Calculated properties

TASK gives CdBeSe2 in I-42d a calculated band gap Eg of 3.3 eV. HSE gives AgGaAl4S8 in No. 111 a calculated band gap Eg of 3.0 eV. HSE gives TlSbF6 in No. 148 a calculated band gap Eg of 5.4 eV. HSE gives ordered ZnTe0.5S0.5 in No. 8 a calculated band gap Eg of 2.1 eV. When ZnTe0.5S0.5 (alloy) is measured, the band gap is 2.36 eV. HSE06 with spin-orbit coupling predicts that La2O2(SO4) in No. 15 has a calculated band gap Eg of 6.8 eV. Experiment gives it a band gap of 5.3 eV (monoclinic). r²SCAN gives BaLaPb in No. 139 a calculated band gap Eg of 0.0 eV. TASK predicts that Ag2In2TeS3 in No. 5 has a calculated band gap Eg of 1.5 eV. HSE gives MoO2 in No. 62 a calculated band gap Eg of 1.8 eV. HSE06+D3 gives Ag2GeTeSe2 in No. 36 a calculated band gap Eg of 1.1 eV. DD-r2SCANH with spin-orbit coupling predicts that ZnAlSbTe in No. 31 has a calculated band gap Eg of 2.1 eV. GW (G₀W₀@HSE06) gives Ca5Ga2Sb6 in No. 55 (start: HSE06) a calculated band gap Eg of 0.6 eV. Experiment gives it a band gap of 0.43 eV (orthorhombic). r²SCAN gives defect chalcopyrite HgAl2S4 a calculated band gap Eg of 2.5 eV.